First-principles data

PdAg2F4 (space group P2_1/c, no. 14); r²SCAN; average volume of silver atoms by Bader partitioning: 17.6 Å³; average volume of palladium atoms by Bader partitioning: 15.3 Å³; average volume of fluorine atoms by Bader partitioning: 12.4 Å³
MgK3H5 (space group I4/mcm, no. 140); r²SCAN; average volume of potassium atoms by Bader partitioning: 22.6 Å³; average volume of magnesium atoms by Bader partitioning: 7.1 Å³; average volume of hydrogen atoms by Bader partitioning: 18.4 Å³
IrSnS4 (space group C2/m, no. 12); r²SCAN+rVV10; average volume of tin atoms by Bader partitioning: 15.0 Å³; average volume of iridium atoms by Bader partitioning: 15.3 Å³; average volume of sulfur atoms by Bader partitioning: 23.0 Å³
Ti4PdSi (space group P4/mcc); r²SCAN; average volume of titanium atoms by Bader partitioning: 13.7 Å³; average volume of palladium atoms by Bader partitioning: 21.7 Å³; average volume of silicon atoms by Bader partitioning: 21.1 Å³
TlNiNpSe3 (space group P21/m); r²SCAN+rVV10; average volume of thallium atoms by Bader partitioning: 30.0 Å³; average volume of nickel atoms by Bader partitioning: 13.3 Å³; average volume of neptunium atoms by Bader partitioning: 20.8 Å³; average volume of selenium atoms by Bader partitioning: 31.6 Å³
Zr2Cr4Ga3N3 (space group C2/c); r²SCAN; average volume of zirconium atoms by Bader partitioning: 13.6 Å³; average volume of chromium atoms by Bader partitioning: 10.1 Å³; average volume of gallium atoms by Bader partitioning: 17.1 Å³; average volume of nitrogen atoms by Bader partitioning: 10.2 Å³
SrRb2GeBr6 (space group P2_1/c, no. 14); r²SCAN+rVV10; average volume of rubidium atoms by Bader partitioning: 29.0 Å³; average volume of strontium atoms by Bader partitioning: 19.2 Å³; average volume of germanium atoms by Bader partitioning: 17.5 Å³; average volume of bromine atoms by Bader partitioning: 41.8 Å³
K2Cr3As3 (space group Amm2); r²SCAN; average volume of potassium atoms by Bader partitioning: 23.5 Å³; average volume of chromium atoms by Bader partitioning: 12.7 Å³; average volume of arsenic atoms by Bader partitioning: 35.5 Å³
Zn3AuCa4 (space group Pmm2, no. 25); r²SCAN; average volume of calcium atoms by Bader partitioning: 16.5 Å³; average volume of gold atoms by Bader partitioning: 39.2 Å³; average volume of zinc atoms by Bader partitioning: 34.1 Å³
Cu2CeNaCl8 (space group P-1, no. 2); r²SCAN+U; average volume of sodium atoms by Bader partitioning: 9.6 Å³; average volume of cerium atoms by Bader partitioning: 17.9 Å³; average volume of copper atoms by Bader partitioning: 13.9 Å³; average volume of chlorine atoms by Bader partitioning: 32.9 Å³
TcCdF6 (space group R-3, no. 148); r²SCAN; average volume of cadmium atoms by Bader partitioning: 14.3 Å³; average volume of technetium atoms by Bader partitioning: 10.4 Å³; average volume of fluorine atoms by Bader partitioning: 15.1 Å³
PrPbO2Cl (space group P2_1/m, no. 11); r²SCAN; average volume of lead atoms by Bader partitioning: 29.2 Å³; average volume of praseodymium atoms by Bader partitioning: 18.7 Å³; average volume of oxygen atoms by Bader partitioning: 15.2 Å³; average volume of chlorine atoms by Bader partitioning: 33.0 Å³
CrBiTe2 (space group R-3m, no. 166); r²SCAN+rVV10; average volume of bismuth atoms by Bader partitioning: 38.3 Å³; average volume of chromium atoms by Bader partitioning: 11.7 Å³; average volume of tellurium atoms by Bader partitioning: 33.9 Å³
C10H12Br2CuN4O2 (space group P-1); r²SCAN+rVV10; average volume of copper atoms by Bader partitioning: 11.8 Å³; average volume of carbon atoms by Bader partitioning: 8.8 Å³; average volume of oxygen atoms by Bader partitioning: 13.6 Å³; average volume of nitrogen atoms by Bader partitioning: 13.9 Å³; average volume of hydrogen atoms by Bader partitioning: 5.9 Å³; average volume of bromine atoms by Bader partitioning: 34.6 Å³
stannite-type SnCdCu2Te4; r²SCAN+rVV10; average volume of copper atoms by Bader partitioning: 17.2 Å³; average volume of cadmium atoms by Bader partitioning: 24.2 Å³; average volume of tin atoms by Bader partitioning: 26.6 Å³; average volume of tellurium atoms by Bader partitioning: 38.2 Å³
LiCrV(PO4)2F2 (space group P1); r²SCAN+U; average volume of lithium atoms by Bader partitioning: 3.1 Å³; average volume of chromium atoms by Bader partitioning: 7.6 Å³; average volume of vanadium atoms by Bader partitioning: 6.8 Å³; average volume of phosphorus atoms by Bader partitioning: 2.8 Å³; average volume of oxygen atoms by Bader partitioning: 15.0 Å³; average volume of fluorine atoms by Bader partitioning: 12.8 Å³
Ca6Pd2Sn (space group Immm); r²SCAN; average volume of calcium atoms by Bader partitioning: 17.7 Å³; average volume of palladium atoms by Bader partitioning: 40.0 Å³; average volume of tin atoms by Bader partitioning: 59.6 Å³
Al3Sc5Ca (space group P6_3/mcm, no. 193); r²SCAN; average volume of calcium atoms by Bader partitioning: 14.6 Å³; average volume of scandium atoms by Bader partitioning: 14.6 Å³; average volume of aluminum atoms by Bader partitioning: 37.7 Å³
BaAu11Si (space group C2/m); r²SCAN; average volume of barium atoms by Bader partitioning: 23.7 Å³; average volume of gold atoms by Bader partitioning: 19.8 Å³; average volume of silicon atoms by Bader partitioning: 12.0 Å³
PdGd2BaO5 (space group P4/mbm, no. 127); r²SCAN; average volume of barium atoms by Bader partitioning: 22.4 Å³; average volume of gadolinium atoms by Bader partitioning: 13.8 Å³; average volume of palladium atoms by Bader partitioning: 16.1 Å³; average volume of oxygen atoms by Bader partitioning: 12.5 Å³
Ti2Sr3O6 (space group Immm, no. 71); r²SCAN+U; average volume of strontium atoms by Bader partitioning: 16.5 Å³; average volume of titanium atoms by Bader partitioning: 10.3 Å³; average volume of oxygen atoms by Bader partitioning: 14.2 Å³
NaCeTiO4 (space group P4/nmm); r²SCAN+U; average volume of sodium atoms by Bader partitioning: 9.1 Å³; average volume of cerium atoms by Bader partitioning: 16.9 Å³; average volume of titanium atoms by Bader partitioning: 7.1 Å³; average volume of oxygen atoms by Bader partitioning: 14.7 Å³
MgSb2H4F16 (space group P-1, no. 2); r²SCAN+rVV10; average volume of magnesium atoms by Bader partitioning: 4.5 Å³; average volume of antimony atoms by Bader partitioning: 8.2 Å³; average volume of hydrogen atoms by Bader partitioning: 0.9 Å³; average volume of fluorine atoms by Bader partitioning: 14.9 Å³
Mg3ScS4 (space group I4/mmm); r²SCAN; average volume of magnesium atoms by Bader partitioning: 5.6 Å³; average volume of scandium atoms by Bader partitioning: 11.1 Å³; average volume of sulfur atoms by Bader partitioning: 28.5 Å³